Simulation summary

Within B3LYP-D4/C-PCM, the first transition state in the aqueous cleavage of the Ga-O bond of Ga(OH)2(H2O)-OGa(OH)2(H2O) (a cluster model of Ga2O3) by HF2⁻ (3 further explicit waters, etchant at 1 mol/L, a path on which the metal first binds the new group; at this point: Ga-F forms) is found to have a Ga-O bond distance (bond to the leaving group) of 1.925 angstrom, a magnitude of the unstable-mode frequency of 75 cm⁻¹, a d(Ga–F) of the forming bond of 2.522 angstrom and an attack angle relative to the bond to the leaving group of 71 °.
The complex formed by a Zr atom occupying a Ga lattice site and a Li atom occupying a Ga lattice site in β-Ga2O3 (charge 0, spin 1/2, on the Ga site with 4 O at a mean 1.84 Å and the Ga site with 6 O at a mean 2.00 Å, about C1 symmetry, nucleus: O with 3 Ga at 1.85 to 2.00 Å, 2.49 Å from the atom with the most spin) was studied in PBEsol on HSE06 geometries, where its isotropic ¹⁷O hyperfine constant A_iso equals -25.6 MHz, its ¹⁷O anisotropic hfi parameter (A∥ − a)/2 equals -31.9 MHz, its nuclear quadrupole coupling constant of ¹⁷O equals 2.23 MHz and its Voronoi atomic spin population ρ equals 0.198 electrons.
Within r²SCAN, interstitial Ag in B4C [Cm] (remark: the spin is unsure; a lower state may be missing) is found to have a no. of unpaired electrons for defect charge +1 of 0.0 and a no. of unpaired electrons for defect charge -1 of 0.0.
an extra W atom in amorphous TiB2 (relaxed from the largest voids, mean over sites) was studied in r²SCAN (remark: this method missed its lab check; a learned potential made the glass; the glass settled further at some sites; an estimate, as the glass settled further at some sites; single hops understate the barrier to diffusion), where its solution energy at the transition state of the lowest-barrier hop (bulk W reference) equals 2.39 eV.
an anatase-type TiO2–ZrO2 superlattice with (001) stacking (5 and 1 cation planes in turn, stress-free, space group C2, the ideal anatase cell's axes a ≤ b, single domain at 0 K and fixed strain) was studied in GGA-PBEsol (remark: the same calculation in r2SCAN+rVV10 missed its lab check; functionals disagree on whether it's polar; the cell is polar, so this may be a frozen ferroelectric's response), where its lowest principal static dielectric constant equals 24.8, its middle eigenvalue of ε_static equals 72.1 and its largest principal static dielectric constant equals 77.2.
The reaction Sr-O + HF → Sr-F + H-O of one molecule with one Sr-O bond in amorphous SrTiO3 (at one 2.66 Å bond picked for a low transition state, with the attacked Sr bonded to 7 O, and the leaving O to 1 Ti and 3 Sr at angles of 81°, 107° and 136° to the bond) was studied in rev-vdW-DF2 on r2SCAN+rVV10 geometries (remark: the same calculation in r2SCAN+rVV10 missed its lab check on reaction energies; a learned potential made the glass; other bonds change too; the search is unsure in glasses with a metal; the molecule falls apart with no barrier; the attacked bond doesn't fully break), where its energy of the product minus that of the free molecule plus the empty glass equals -1.34 eV.
gaseous IrClBr (name: bromochloroiridium) was studied in G0W0@ωB97X-D3(BJ)//ωB97X-D3(BJ) (remark: not checked against measurements), where its electron binding energy of occupied level 7, numbered downward from the highest with degenerate levels taken together equals 12.0 eV, its electron binding energy of occupied level 8, numbered downward from the highest with degenerate levels taken together equals 12.2 eV, its electron binding energy of occupied level 9, numbered downward from the highest with degenerate levels taken together equals 12.4 eV, its electron binding energy of occupied level 10, numbered downward from the highest with degenerate levels taken together equals 12.5 eV, its electron binding energy of occupied level 11, numbered downward from the highest with degenerate levels taken together equals 12.5 eV and its electron binding energy of occupied level 12, numbered downward from the highest with degenerate levels taken together equals 14.1 eV.
Within r²SCAN, a Mn atom occupying a B lattice site in cubic BAs (net magnetization 4 μB (q = 0), 5 μB (q = -1)) is found to have a ΔQ (0/-1) of 1.20 amu^½ Å and a largest atomic displacement between the 0 and -1 charge states of 0.05 angstrom.
NbC [Fm-3m, #225] (tensile loading in the [111] direction, uniaxial stress state) was studied in RPBE (remark: the same calculation in r2SCAN missed its lab check; in r2SCAN an instability sets in before the peak), where its ideal strength in tension (first peak of the true stress vs. strain curve) equals 73.0 GPa.
the reaction SiIOCH(CH3)2* → CH3CH(CH3)O* + SiI* on C54-TiSi2(131) was studied in non-spin-polarized r2SCAN+rVV10//rev-vdW-DF2 (remark: the same calculation in rev-vdW-DF2 missed its lab check; these minima needn't be the lowest), where its forward energy barrier measured from the nearest reactant-side minimum along the reaction path equals 0.464 eV and its transition-state energy relative to the local minimum just after it on the reaction path equals 0.198 eV.
Within PBEsol + harmonic transition-state theory on rescaled r2SCAN geometries and vibrations, B migration by the interstitial mechanism in Pd2Si [P-62m] (in the fastest direction, nearly isotropic, under 1 bar each of B2H6 and H2, as if the solution stayed dilute and no compound formed) (remark: not checked against measurements; beyond the dilute limit, so only a formal value) is found to have a base-10 logarithm of the permeability in atoms per meter per second at 400 °C of 11.4 and a base-10 logarithm of the permeability in atoms per meter per second at 800 °C of 17.6.
Within PBE0-D3(BJ) on r2SCAN+rVV10 geometries, the reaction Si-Si + NH3 → Si-NH2 + H-Si of one molecule with one Si-Si bond in Si-rich a-SiN:H with 13 at.% H (Si52N56H16 model) (one scissile bond of 2.6 Å chosen for a low-energy transition state, 2 N and 2 Si around the attacked Si, 1 N and 3 Si around the leaving Si at 109°, 112° and 126° to the scissile bond) (remark: not checked against measurements; the glass is a bond-switching model) is found to have an insertion energy of the intact molecule from the gas phase to a site beside the bond in the empty glass of -0.66 eV.
Within PBE0-D3(BJ) on r2SCAN+rVV10 geometries, one Kr atom in Al2SiO5 (amorphous) (remark: not checked against measurements; a learned potential made the glass; in some cells counted from a lower form of the glass) is found to have a solution energy at the most stable site (relative to the free gas, negative if bound, median of 5 cells) of 0.54 eV.
Within r2SCAN-D4//ωB97X-D3(BJ), the gas-phase silylation reaction VOCl3 + Si2Cl6 → VO(SiCl3)Cl2 + SiCl4 (remark: not checked against measurements; a species has a lower, rearranged form) is found to have a reaction enthalpy ΔH_r (298 K) of 36.0 kJ/mol.
The recoil ejection of F from the surface of initially bare cubic TaN(100), then modified (N replaced by 3 F: 5.2 per nm²) (topmost F, bonded to 2 Ta atoms of the slab, initial velocity along the outward normal, 0.77 nm² supercell, T = 0 K) was studied in RPBE on r2SCAN geometries (remark: not checked against measurements), where its rigid dissociation energy for loss of neutral F (no atoms relaxed) equals 5.54 eV.
The etch step (*Si)3SiBr + H2O(g) → (*Si)2SiBr(OH) + *SiH (H2O breaking the Si-Si back bond) on Br-covered Si(111) with one adatom bound to each topmost Si (simulation cell of 1.15 nm²) was studied in transition-state theory on r2SCAN+rVV10 (remark: this method missed its lab check on barriers; a higher saddle may lie on the way), where its log₁₀[k(25 °C)/s⁻¹] for reaction from the adsorbed complex equals -35.4 and its log₁₀[k(250 °C)/s⁻¹] for reaction from the adsorbed complex equals -16.2.
The complex formed by a vacancy on the Al sublattice and a Hf atom occupying an Al lattice site in theta-Al2O3 (charge +1, spin 3/2, on the Al site with 4 O at a mean 1.77 Å and the Al site with 4 O at a mean 1.77 Å, about Cs symmetry, nucleus: O with 3 Al at 1.76 to 1.89 Å, 2.46 Å from the atom with the most spin, mean of 2 alike) was studied in PBEsol on HSE06 geometries (remark: the ground state is unsure), where its isotropic ¹⁷O hyperfine constant A_iso equals -7.21 MHz, its ¹⁷O anisotropic hfi parameter (A∥ − a)/2 equals -8.30 MHz, its nuclear quadrupole coupling constant of ¹⁷O equals 0.80 MHz and its Voronoi atomic spin population ρ equals 0.152 electrons.
Within HSE06, the complex formed by a native O interstitial and a Zr atom occupying a Si lattice site in alpha-quartz SiO2 (minimum-energy configuration at every charge state) (remark: depends on the cell's size; not checked against measurements) is found to have a relaxation volume of the defect with charge -2, electron chemical potential at the VBM of 43.8 Å³, a relaxation volume for q = -2, E_F at the CBM of 10.1 Å³, a linear strain dependence of the formation energy under in-plane biaxial tension on (001), defect charge -2, Fermi level pinned at the valence band edge of -161 meV/%, a lowest slope of formation energy vs. tensile strain among defect orientations, uniaxial stress along [100], charge -2, Fermi level at the valence band maximum of -138 meV/% and a formation energy change per unit tensile strain under [100] uniaxial stress, highest value over orientations, q = -2, E_F at the valence band maximum of 5 meV/%.
Within r2SCAN+rVV10, a substrate-free HfO2 film 6 cation layers thick, cut parallel to the (001) plane of the tetragonal P42/nmc crystal (Miller indices referred to a 3.6 × 3.6 × 5.2 Å cell, 4 H2O adsorbed per 25 Å² surface cell on each side) (remark: not checked against measurements; it may have no barrier to the lower form; only metastable) is found to have a cation sublattice layer spacing L1–L2 (L1 at the surface, both faces averaged) of 2.572 angstrom, a cation sublattice layer spacing L2–L3 (L1 at the surface, both faces averaged) of 2.577 angstrom and a cation sublattice layer spacing L3–L4 (L1 at the surface, both faces averaged) of 2.577 angstrom.
Cleavage along a (111) plane doped with Fe at Rh sites in Rh [Fm-3m, #225] (Fe coverage 4.0 atoms nm⁻² or 1 per 4 primitive 1×1 cells, no net cell charge, cleavage through a 2.19 Å interlayer gap) was studied in RPBE on rescaled r2SCAN geometries (remark: not checked against measurements), where its change in the work of rigid separation from the pure host value, per iron atom equals 0.07 eV, its maximum traction under rigid separation (estimated at the r2SCAN peak-traction opening) equals 29.2 GPa and its relative change in peak traction compared with the pure crystal, estimated at the r2SCAN peak opening equals -2.0 %.
A vanadium atom occupying an Y lattice site in cubic Y2O3 [Ia-3, #206] (Y site in a shell of 6 O, mean radius 2.28 Å, charge states 0 and -1 with net moments of 2 μB and 3 μB respectively) was studied in DD-r2SCAN, where its transition level ε(0/1-) measured from the VBM equals 4.64 eV and its transition level ε(0/1-) measured down from the CBM equals 2.17 eV.
Within r²SCAN, a Zn atom (with a share of the trapped electrons; neighbours O at 1.99, 2.05 and 2.10 Å; nearest metal Zn at 2.61 Å; 1.9 Å from the defect) at an O vacancy holding one H (charge -1; as H on metal; the missing O was bonded to 4 Zn; nearest metals Zn at 1.9 Å, Zn at 2.0 Å, Zn at 2.1 Å, Zn at 2.2 Å and Zn at 3.4 Å) in amorphous Ga-Zn oxide (Ga:Zn = 1:5) (remark: such values missed their lab check; a learned potential made the glass; it may ionize in a larger cell; metals trap two of the electrons, and in HSE06 such forms are almost never as stable as charge +1) is found to have a ⁶⁷Zn quadrupole coupling C_Q (eQV_zz/h) of 10.9 MHz and an asymmetry parameter η of the electric field gradient tensor of 0.78.
Within r2SCAN molecular dynamics, the recoil ejection of Cl from the surface of initially clean Mo(100) with 7.6 Cl atoms added per nm² (topmost Cl, bonded to 2 Mo atoms of the slab, initial velocity along the outward normal, 0.79 nm² supercell, T = 0 K) (remark: not checked against measurements) is found to have an estimated residual outward kinetic energy of Cl after escape, for a recoil energy of 4.761 eV of 0.21 eV and an estimated residual outward kinetic energy of Cl after escape, for a recoil energy of 6.466 eV of 1.93 eV.
Within r2SCAN+rVV10, RuCp2 adsorbed on β-Si3N4(10-10) with 4.5 NH2 and 4.5 NH per nm² (not dissociated, surface concentration 0.76E14 cm-2) (remark: not checked against measurements) is found to have an E_ad (negative values indicate attraction to the surface) of -0.86 eV.
Within harmonic transition-state theory on rev-vdW-DF2, PH* → H* + P* on Co/Si-terminated CoSi2(110) (remark: this method missed its lab check on barriers) is found to have a log10 of the forward rate coefficient in s⁻¹ at 200 °C of 11.4, a log10 of the forward rate coefficient in s⁻¹ at 300 °C of 11.8, a log10 of the forward rate coefficient in s⁻¹ at 400 °C of 12.0 and a log10 of the reverse rate coefficient in s⁻¹ per surface site at 300 °C, for unit coverages of the reacting species of 8.5.
Within binary-encounter-Bethe (BEB) theory on Hartree-Fock orbitals with an ωB97M-V threshold, gaseous LaCp2(SH) (name: bis(cyclopentadienyl)(sulfanyl)lanthanum) (remark: not checked against measurements) is found to have a total EI cross section (70 eV) of 30.8 Å², a total EI cross section (100 eV) of 29.5 Å², a total EI cross section (200 eV) of 23.0 Å², a total EI cross section (500 eV) of 13.3 Å² and a total EI cross section (1000 eV) of 8.00 Å².
Within RPBE on rescaled rev-vdW-DF2 geometries, inward diffusion of H at the Al/Ru-terminated RuAl(110) surface (the most weakly bound atom of an adsorbed layer of 10.5 H atoms/nm² (8 per cell), with the others left on the surface, from its most stable site on the surface to that up to 2.15 Å deep) (remark: not checked against measurements) is found to have an overall activation barrier E_a (not ZPE-corrected) of 1.01 eV.
La on Hf's site next to Y on Hf's site in HfSiO4 [I41/amd] (charge 0, spin 1, about C1 symmetry, nucleus: O with 1 Si at 1.60 Å, 1 Y at 2.29 Å and 1 La at 2.38 Å, 5.39 Å from the atom with the most spin) was studied in r2SCAN on HSE06 geometries (remark: the defect's images may have set the spin's place), where its nuclear quadrupole coupling constant of ¹⁷O equals -4.93 MHz and its Voronoi atomic spin population ρ equals 0.306 electrons.
Mo at the Σ5 (210)[001] symmetric tilt grain boundary of Cu (fcc) (replacing Cu, 1.17 solute atoms per nm²) was studied in r²SCAN, where its minimum Mo-Cu distance equals 2.64 angstrom, its net Bader charge of the Mo solute atom equals 0.62 e and its dilation normal to the GB plane relative to the clean GB equals 0.06 angstrom.
The complex formed by a Mn atom occupying a Ga lattice site and a Mg atom occupying a Ga lattice site in wurtzite GaN [P63mc, #186] (charge -1, spin 2, about Cs symmetry, nucleus: Ga with 4 N at 1.92 to 1.95 Å, 3.21 Å from the atom with the most spin, mean of 2 alike) was studied in PBEsol on HSE06 geometries, where its ⁶⁹Ga nuclear quadrupole coupling eQV_zz/h equals -3.81 MHz and its Voronoi atomic spin population ρ equals 0.016 electrons.
the reaction AlH(dmap)* → Al(dmap)* + H* on Al-terminated Ni2Al3(10-11) (dmap: 1-dimethylamino-2-propoxide) was studied in optB88-vdW//rev-vdW-DF2 (remark: the same calculation in rev-vdW-DF2 missed its lab check), where its activation energy from the adsorbed reactant equals 0.48 eV.
Ti(CH3)Cp2 adsorbed on Si/Ti-terminated Ti5Si3(0001) was studied in RPBE//rev-vdW-DF2 (remark: the same calculation in rev-vdW-DF2 missed its lab check; the program warned about an electronic state; an adsorbate's ring lies on the surface, and has nearly left its metal; some starts fell apart, so it may be short-lived), where its formation energy referenced to solid Ti and gas-phase CH4 and H2 equals 11.51 eV.